Co6 Fe1 Ni1 in Cmmm was studied in PET-OMat-S (machine-learned potential), where its enthalpy of formation equals 0.01 eV/atom.